First-principles data

compound & system & functional & length of the As-Cl bond before it breaks [Å] \\
\hline
otherwise clean (001) surface of InAs in the β2(2×4) structure & reaction Cl* → Cl(g) (desorption of a radical) at a surface As atom, a neighbouring As bears nothing, the dimer is a top one, 2.96 nm² cell & r2SCAN+rVV10 & 2.20 \\